NaScRuH6 [F-43m], on the lattice of NaLaRuH6 | r²SCAN | computed minimum direct band gap: 2.360 eV
TlGaSTe [P3m1] | rev-vdW-DF2 | volume: 29.2 Å^3/atom
MnAuZn6 [P4/mmm], spins alternating (110) planes | GGA-PBEsol | near-Fermi-level density of states (DOS, window half-width ≈ 0.4 eV): 0.373 states/eV per atom | largest on-site spin moment: 2.896 Bohr magnetons | energy difference ΔE with respect to the ferromagnetically initialised state: 51.28 meV per Mn atom
Al4CO4 [Cmc21], +0.5% uniaxial strain along [001] | r²SCAN | CBM effective mass: 0.39 m_e